| Compound | Space group | Method | Rigidity modulus [GPa] | Young's modulus E [GPa] | Poisson ratio (ν) | Crystallographic density Dx [g cm⁻³] | Hydrostatic bulk modulus [GPa] | AU | experiment |
|---|---|---|---|---|---|---|---|---|---|
| Nb2PdS4Se2 | No. 12 | r2SCAN+rVV10 | 24.3 | 62.0 | 0.28 | 5.26 | 35.4 | 4.7 | - |
| BiGaSe | No. 156 | r2SCAN+rVV10 | 14.4 | 37.5 | 0.30 | 7.09 | 28.0 | 6.2 | - |
| GePd2 | No. 62 | r2SCAN | 36.2 | 101 | 0.40 | 10.4 | 162 | 3.0 | GePd2 (Fe2P type, P-62m): density 10.69 g/cm³ (X-ray density) |
| Al5P3Se3 | No. 25 | r2SCAN | 34.7 | 87.4 | 0.26 | 3.11 | 60.5 | 0.98 | - |
| AuCaLaPt | No. 38 | r2SCAN | 24.7 | 66.4 | 0.34 | 9.39 | 70.2 | 0.25 | - |
| Nb3S2 | I4/mmm | r2SCAN+rVV10 | 64.5 | 154 | 0.19 | 6.61 | 46.6 | 4.7 | - |
| Ni6Si4Zr | No. 187 | r2SCAN | 85.1 | 224 | 0.32 | 6.97 | 204 | 0.11 | - |
| Al2GaLa2Si | No. 187 | r2SCAN | 57.8 | 138 | 0.19 | 4.98 | 73.1 | 0.20 | - |